| compound | space group | case | theory | relative permittivity εr (electronic contribution, averaged over directions) | n_avg (long-wavelength limit, mean over directions) |
|---|---|---|---|---|---|
| BeCu₂SiS₄ | I-42m | (100) biaxial strain, ε = +1% | EV93 | 6.692 | 2.587 |